First-principles data

rhodium metal (space group Fm3̄m), foreign Mn atom on the (111) crystal face, Mn adsorbed at a terrace fcc site, one atom every 8.0 Å along the step direction, unreconstructed stepped (332) surface with 12.3 Å wide terraces separated by close-packed, {111}-microfaceted B steps / DFT (PBEsol) / magnetic moment of Mn: 4.0 μB
amorphous Si₂N₂O network, reaction Si-N + H2S → Si-SH + H-N of one molecule with one Si-N bond, one representative bond, length 1.73 Å, reacting Si center with 1 O and 3 N neighbors, departing N with 3 Si at 108° and 111° relative to the bond / r²SCAN on r²SCAN+rVV10 geometries (remark: not checked against measurements; a learned potential made the glass) / energy of the molecule beside the bond before it reacts (relative to the free gas and the empty glass): 0.48 eV
4H-silicon carbide (space group P6₃mc), complex of S substituting for C and vanadium substituting for Si, lowest-energy configuration for each charge state / DD-r²SCAN (remark: not checked against measurements) / lowest principal value of the elastic dipole (positive if it expands the crystal) (charge 0): 9.8 eV / middle principal value of the elastic dipole (positive if it expands the crystal) (charge 0): 27.0 eV / highest principal value of the elastic dipole (positive if it expands the crystal) (charge 0): 27.9 eV
clean Al(110) + 6.7 Cl/nm², recoil ejection of Al from the surface, kick along the outward normal to the Al atom, which has 7 Al-Al and 2 Al-Cl bonds to the surface and lies 2.08 Å below the highest atom, 0.90 nm² cell at 0 K, one trajectory after a recoil of 8.192 eV, the departing fragment being the kicked atoms with any ligands that hung on them, less any that have broken away / r²SCAN molecular dynamics / magnetic moment within the departing fragment's atomic spheres (at 7.15 fs): 0.00 μB / magnetic moment within the departing fragment's atomic spheres (at 15.41 fs): 0.00 μB / magnetic moment within the departing fragment's atomic spheres (at 28.81 fs): 0.00 μB / magnetic moment within the departing fragment's atomic spheres (at 56.86 fs): 0.00 μB / magnetic moment within the departing fragment's atomic spheres (at 92.4 fs): 0.00 μB / magnetic moment within the departing fragment's atomic spheres (at 119.67 fs): 0.00 μB
interstitial H near the interface of amorphous Al2O3 on ZnO(11-20), 0.8 Å into the ZnO from interface 1, bonded to 1 O at charge +1, bonded to 2 Zn at charge -1 / hybrid DFT (HSE06) (remark: one site in one model) / net spin moment (charge state -1): 0.00 μB / length of the H atom's shortest bond, to Zn (charge state -1): 1.608 Å / intrinsic atomic orbital (IAO) charge of the H atom (charge state -1): -0.59 e
atomic Cl adsorbed on Si-terminated IrSi(011) (axes b < a < c) precovered with 8.9 Cl per nm², A = 1.57 nm² / optB88-vdW//rev-vdW-DF2 (remark: the same calculation in rev-vdW-DF2 missed its lab check on clean surfaces) / adsorption energy (negative if bound): -2.62 eV / change in adsorption energy from the clean surface (positive if weaker): 0.99 eV
Ta(NH3)Cp(CO)4 adsorbed on N-terminated ε-TaN(10-11) / r²SCAN+rVV10//rev-vdW-DF2 (remark: the same calculation in rev-vdW-DF2 missed its lab check) / formation energy (against Ta(s), CH4(g), H2O(g), NH3(g) and H2(g)): 9.77 eV
one Cl atom on free-standing monolayer h-BN with a six-atom hole (one ring), where it lands / r²SCAN+rVV10 / distance from the sheet's mid-plane: 0.00 Å / Bader charge of Cl: -0.52 e / magnetic moment in the PAW sphere of Cl: 0.26 μB / shortest distance from the guest Cl to the sheet's B: 1.80 Å / largest displacement of an atom of the sheet: 0.31 Å / net spin moment: 1 μB